Simulation summary

We ran PET-MAD-S 1.6 (machine-learned potential) on Na4ZnAs2 (R-3m, no. 166) and found that its shear modulus (Hill average) is 8.92 GPa, its Young's modulus (Hill average) is 23.76 GPa, its elastic constant C11 is 45.87 GPa, its elastic constant C12 is 10.07 GPa, its elastic constant C13 is 9.83 GPa and its elastic constant C33 is 61.64 GPa.

When ordered Sr0.5Ca0.5O (R-3m, no. 166) is calculated with PET-OMat-S (machine-learned potential), the shear modulus (Hill average) is 60.99 GPa, the Young's modulus (Hill average) is 149.8 GPa, the elastic constant C11 is 170.8 GPa, the elastic constant C12 is 53.12 GPa, the elastic constant C13 is 50.70 GPa and the elastic constant C33 is 176.2 GPa.

When Cd5ZnSe4Te2 (Cm) is calculated with Stillinger-Weber (force field), the shear modulus (Hill average) is 27.30 GPa, the Young's modulus (Hill average) is 69.77 GPa, the Poisson's ratio (Hill average) is 0.278, the longitudinal speed of sound in a polycrystal is 3.925 km/s, the transverse speed of sound in a polycrystal is 2.177 km/s and the elastic Debye temperature is 235.5 K.

We ran PET-MAD-S 1.6 (machine-learned potential) on ordered Hf0.25Zr0.75RuSb (P-43m, no. 215) and found that its shear modulus (Hill average) is 34.46 GPa, its Young's modulus (Hill average) is 94.17 GPa, its highest zone-centre vibration of the computed cell is 182.1 cm⁻¹, its energy of mixing from HfRuSb and ZrRuSb in the F-43m structure is 1.258 meV/atom, its Poisson's ratio (Hill average) is 0.366 and its longitudinal speed of sound in a polycrystal is 4.298 km/s.

When NbWMo2 (F-43m) is calculated with PET-OMAD-S (machine-learned potential), the shear modulus (Hill average) is 86.17 GPa, the Young's modulus (Hill average) is 231.1 GPa, the elastic constant C11 is 390.2 GPa, the elastic constant C12 is 167.6 GPa, the elastic constant C44 is 72.53 GPa and the Poisson's ratio (Hill average) is 0.341.

When ordered Ta0.5Nb0.5V2 (F-43m, no. 216) is calculated with DFT (PBEsol), the shear modulus (Hill average) is 32.43 GPa, the Young's modulus (Hill average) is 92.43 GPa, the elastic constant C11 is 253.2 GPa, the elastic constant C12 is 182.1 GPa, the elastic constant C44 is 30.50 GPa and the Drude plasma energy (mean over directions) is 3.379 eV.

We ran PET-OMat-S (machine-learned potential) on Rb2KInI3Br (Pm, no. 6) and found that its shear modulus (Hill average) is 5.14 GPa, its Young's modulus (Hill average) is 13.26 GPa, its highest zone-centre vibration of the computed cell is 103.3 cm⁻¹, its energy of mixing from Rb2KInBr4 and Rb2KInI4 in the P2/m structure is 3.103 meV/atom, its Poisson's ratio (Hill average) is 0.289 and its longitudinal speed of sound in a polycrystal is 2.230 km/s.

When Pb3SnSTe3 (R3m, no. 160) is calculated with DFT (PBEsol), the shear modulus (Hill average) is 28.79 GPa, the Young's modulus (Hill average) is 72.11 GPa, the elastic constant C11 is 85.53 GPa, the elastic constant C12 is 23.61 GPa and the elastic constant C13 is 37.41 GPa.

We ran SevenNet-0 (machine-learned potential) on FeCo2Pt6Ni3 (C2/m, no. 12) and found that its shear modulus (Hill average) is 69.34 GPa, its Young's modulus (Hill average) is 188.5 GPa, its highest zone-centre vibration of the computed cell is 203.6 cm⁻¹, its energy of mixing from FePt2Ni and CoPt2Ni in the P4/mmm structure is 11.16 meV/atom, its Poisson's ratio (Hill average) is 0.359 and its longitudinal speed of sound in a polycrystal is 4.501 km/s.

We ran PET-OMat-S+D3(BJ) (machine-learned potential) on ordered Cd0.5Mg0.5S0.75Se0.25 (R3m, no. 160) and found that its shear modulus (Hill average) is 16.35 GPa, its Young's modulus (Hill average) is 44.68 GPa, its elastic constant C11 is 83.14 GPa, its elastic constant C12 is 44.60 GPa, its elastic constant C13 is 39.46 GPa and its elastic constant C33 is 88.11 GPa.

When Zr2V2CN (P2/m, no. 10) is calculated with SevenNet-0 (machine-learned potential), the shear modulus (Hill average) is 56.94 GPa, the Young's modulus (Hill average) is 151.7 GPa, the Poisson's ratio (Hill average) is 0.332, the longitudinal speed of sound in a polycrystal is 6.081 km/s, the transverse speed of sound in a polycrystal is 3.051 km/s and the elastic Debye temperature is 422.3 K.

When Cu2NiSiO4 (P2/m) is calculated with DFT (PBEsol), the shear modulus (Hill average) is 74.27 GPa, the Young's modulus (Hill average) is 196.8 GPa, the largest spin moment on one atom is 1.511 μB, the Poisson's ratio (Hill average) is 0.325, the longitudinal speed of sound in a polycrystal is 7.013 km/s and the transverse speed of sound in a polycrystal is 3.571 km/s.